| formula | case | theory | remark | change in transition-state energy from the clean surface, with both energies relative to the gas [eV] |
|---|---|---|---|---|
| reaction HCHO* → CH<sub>2</sub>* + O* on Ru(0001) precovered with 1.3 DMBD per nm² | 1.59 nm² cell, dmbd: 2,3-dimethylbutadiene | r²SCAN+rVV10//rev-vdW-DF2 | the same calculation in rev-vdW-DF2 missed its lab check on clean surfaces' barriers; the clean surface's cell may differ in width | 0.04 |